Computed values

formula	space group	theory	magnetic moment per atom [Bohr magnetons per atom]
Cs2S3TeZn3	P21/c	HSEsol	0.00